{"formula": "monoclinic Ge₂Pd₃RuSi₂", "sg": "Pm", "xc": "DFT-r2SCAN", "mean Ge–neighbor distance (8 nearest neighbors) [Å]": 2.598, "mean Si–neighbor distance (8 nearest neighbors) [Å]": 2.596}